Calculated properties

crystal  space group  case  theory  remark  total magnetization of the cell [μB]  largest local spin magnetic moment μ_spin [μB]
GaAl3O6  R3  neutral Ga vacancy, 40-atom cell  r2SCAN+rVV10  -  3  0.478
Pb4Zn2SeTe5  Pm  P substituting for Te (site 4 of 5), 10% P  HSE03  doubtful  0.010  0.001
Fe3Ni20B6  Fm-3m  Pt atom occupying a Ni lattice site (3-fold site), on 1 of 20 sublattice sites  PBE  -  12.63  3.143
NiBr2  R-3m  In atom occupying a Ni lattice site, with 25% indium  LDA (VWN)  -  5.015  1.226
HfNI  -  neutral N vacancy defect in a sheet, 24-atom simulation cell, biaxially strained in-plane by -2%  PBEsol  doubtful  0.100  0.011
In6NP5  P2  neutral In vacancy defect (next to 1 N), 24-atom simulation cell  r2SCAN  doubtful: the moment doesn't fit the electron count, so bands are partly filled on this k-mesh  1.571  0.541
ordered AlP0.4As0.6  Imm2  neutral Al-on-As antisite defect (site 2 of 2), 30-atom simulation cell  PBE+D3  doubtful: the moment doesn't fit the electron count, so bands are partly filled on this k-mesh  1.667  0.158
LiF  I4/mmm  Zn atom occupying a Li lattice site, (001)-oriented, in-plane biaxial strain of +0.5%, 1 of 16 sites doped  LDA  -  0.971  0.380
Li3BS3  Pnma  Si atom occupying a B lattice site, on 1 of 4 sublattice sites  r2SCAN  -  1  0.194
ScBi2AlO6  R3  Cd atom occupying a Bi lattice site (site 1 of 2), with 25% cadmium  r2SCAN  -  1  0.206
Cd3S2Te  P3m1  neutral Cd vacancy (next to 1 S and 3 Te), under -3% of biaxial strain in the (0001) plane (on the ordered crystal's own axes), 24-atom cell  PBEsol0  doubtful  0.500  0.097
ordered Si1.25Ge1.75N4  P1  neutral N vacancy defect (site 15 of 16), 28-atom simulation cell  SCAN  doubtful  0.333  0.094
beta-Si3N4  P6_3/m  Al atom occupying a Si lattice site, with 8.33% aluminum  PBEsol  doubtful: the moment doesn't fit the electron count, so bands are partly filled on this k-mesh  0.776  0.129
HfSiO4  I-4m2  B atom occupying a Si lattice site, ε_biaxial = +1%, strain plane (001) in the ordered-cell basis, doping level 1/4  PBE  -  1  0.127
In2CS  P3m1  neutral S-on-In antisite (4-fold site), 36-atom cell  PBEsol  -  0.995  0.114
zincblende GeC  F-43m  P atom occupying a C lattice site, with 25% phosphorus  HSEsol  doubtful  0.463  0.039
SiSSe  P3m1  Sb substituting for Si, 1 in 9  PBE+D3  doubtful  0.476  0.050
Al4Se3S  P3m1  Cl substituting for S, 1 in 4  PBE+D3(BJ)  doubtful  0.126  0.006
ScAlN2  Pmn21  neutral Sc vacancy, 32-atom cell  PBEsol  -  2.953  0.480
cubic perovskite CsCdF3  Pm-3m  O substituting for F, 16.7% O  PBEsol  -  1  0.771
SiGe3O8  Immm  neutral Ge vacancy (site 1 of 2), 36-atom cell  PBE  doubtful: the moment doesn't fit the electron count, so bands are partly filled on this k-mesh  3.495  0.498
ordered In0.25Ga0.75As  Amm2  neutral As vacancy defect (next to 2 Ga and 2 In), 32-atom simulation cell  r2SCAN  -  0.984  0.083
perovskite KZnF3  Pm-3m  neutral Zn vacancy defect, 35-atom simulation cell  PBE  -  1.99  0.108
SiO2  P1  Ga atom occupying a Si lattice site (site 1 of 4), on 1 of 8 sublattice sites  PBE  -  1  0.198